Computed values

compound & symmetry & functional & result \\
\hline
KNaGa₂Ti₄O₁₂ & C2/c, #15 & r²SCAN+rVV10 & bulk modulus 87 GPa \\
Li₄BaZn & P6̄m2, #187 & r²SCAN & density 2.47 g/cm³; energy above competing phases 21 meV/atom; cohesive energy 1.69 eV/atom; states at Fermi level 0.60 per eV per atom \\